A surface Ni atom (bonded to 4 Si, and to 2 Si of the adsorbate; 0.2 Å above the adsorbate-free surface's top heavy atom) beside reacted Si2H6 (split into H4Si2 (on Ni) and 2 × H (on Si)) on clean NiSi(010) (Pnma setting, b the shortest axis) (surface coverage 0.89 nm⁻²) was studied in RPBE ΔSCF on r2SCAN+rVV10 geometries (remark: its lab check passed, but had no case like this; the thin slab distorts; the surface is metastable, as it has a lower form; its calibration, in a metal, may not carry over; other products may be lower), where its Ni 2p3/2 core-level binding energy relative to EF (calibrated against one experimental peak) equals 853.58 eV.
A surface Ni atom (bonded to 6 Al and 4 Ni, and to Sn of the adsorbate; 0.2 Å below the adsorbate-free surface's top heavy atom) beside intact adsorbed SnCl4 on clean (110)-oriented NiAl surface (surface coverage 1.08 nm⁻²) was studied in PBEsol ΔSCF on r2SCAN+rVV10 geometries (remark: its lab check passed, but had no case like this; partly dissociated, with a bond stretched by over 18%; at best metastable, as a reacted form is lower), where its Ni 2p3/2 core-level binding energy relative to EF (calibrated against one experimental peak) equals 852.99 eV and its ΔBE(Ni 2p3/2) vs. the substrate peak equals 0.12 eV.